Calculations on CrAgSe2 (R3m, no. 160) with r²SCAN+rVV10 yield a shear modulus of 25 GPa and a Young's modulus of 68 GPa.
Calculations on the (10-11) surface of Sc2NbNi9 (P63/mmc) (no spin) with r2SCAN meta-GGA yield a work function of 4.07 eV.
Calculations on Mg2SrSb2 (P-3m1, no. 164) with HSE06 hybrid DFT yield a computed band gap of 1.50 eV.
With r2SCAN meta-GGA, we obtain for the (11-1) surface of petedunnite (CaZnSi2O6) (C2/c) a surface energy of 1.04 J/m2.
Calculations on the (10-12) surface of MnFeAl (P63/mmc) with r2SCAN meta-GGA yield a surface energy of 1.85 J/m2.
With HSE06 hybrid DFT, we obtain for Sr3As14 (P2_1/c, no. 14) a computed least direct gap of 1.84 eV.
Calculations on GaHg2CuS4(001) (I-42m, no. 121) with r2SCAN meta-GGA yield a surface energy of 0.31 J/m2.
With derived from G0W0@HSE06, we obtain for SnIn2MgN4 (I-42m, no. 121) a widening of HSE06's gap by G0W0 of 0.36 eV.
With r2SCAN meta-GGA, we obtain for Pb3Rh2 (R-3c, no. 167) a volume of 23.8 Å³/atom.
Calculations on Sr3SbBr3 (Pm-3m, no. 221) with HSE06 hybrid DFT yield a computed least direct gap of 2.29 eV.
With r2SCAN meta-GGA, we obtain for SrCaO2 (P4/mmm) a bulk modulus of 103 GPa.
With r2SCAN meta-GGA, we obtain for AlFe4Si3 (R3, no. 146) a density of 6.11 g/cm³, an energy above competing phases of 39 meV/atom, a cohesive energy of 4.79 eV/atom and a states at Fermi level of 0.58 per eV per atom.